Calculations on the reactant complex of the gas-phase abstraction MoOF4 + SiH3 → MoOF3 + SiH3F (doublet) with r2SCAN-D4//ωB97X-D3(BJ) (remark: not checked against measurements) yield an enthalpy change from the free reactants at 298 K of -18.2 kJ/mol. Calculations on the reactant complex of the gas-phase protolysis Pt(acac)2 + HCl → Pt(acac)Cl + Hacac (singlet; Hacac: acetylacetone (enol), acac: acetylacetonate) with r2SCAN-D4//ωB97X-D3(BJ) (remark: not checked against measurements) yield an enthalpy change from the free reactants at 298 K of -30.1 kJ/mol. With PBE0-D3(BJ)//ωB97X-D3(BJ), we obtain for the reactant complex of the gas-phase abstraction Ru(cymene)(chd) + H → Ru(cyclo[C(CH(CH3)2)CHCHC(CH2)CHCH])(chd) + H2 (doublet; chd: 1,3-cyclohexadiene, cymene: p-cymene) (remark: not checked against measurements) an enthalpy change from the free reactants at 298 K of -1.4 kJ/mol. Calculations on the product complex of the gas-phase ligand exchange MoO2Br2 + AlI3 → MoO2BrI + AlBrI2 (singlet) with PBE0-D3(BJ)//ωB97X-D3(BJ) (remark: not checked against measurements) yield an enthalpy change from the free reactants at 298 K of -94.9 kJ/mol. Calculations on the product complex of the gas-phase silylation Ni(CH2CHCH2)Cp + Si2H6 → Ni(SiH3)Cp + SiH3CH2CHCH2 (singlet) with PW6B95-D3(BJ)//ωB97X-D3(BJ) (remark: not checked against measurements) yield an enthalpy change from the free reactants at 298 K of -57.1 kJ/mol. Calculations on the product complex of the gas-phase abstraction RuOF4 + H → RuOF3 + HF (doublet) with ωB97M-V//ωB97X-D3(BJ) (remark: not checked against measurements) yield an enthalpy change from the free reactants at 298 K of -337.0 kJ/mol. Calculations on an intermediate complex in the ligand exchange NbCl5 + BH3 → NbHCl4 + BH2Cl in the gas phase (singlet state, after bond formation but before bond cleavage) with PBE0-D3(BJ)//ωB97X-D3(BJ) (remark: not checked against measurements) yield an enthalpy change from the free reactants at 298 K of -84.8 kJ/mol. With PW6B95-D3(BJ)//ωB97X-D3(BJ), we obtain for the reactant complex of the gas-phase abstraction InCl3 + SiCl3 → InCl2 + SiCl4 (doublet) (remark: not checked against measurements) an enthalpy change from the free reactants at 298 K of -33.2 kJ/mol.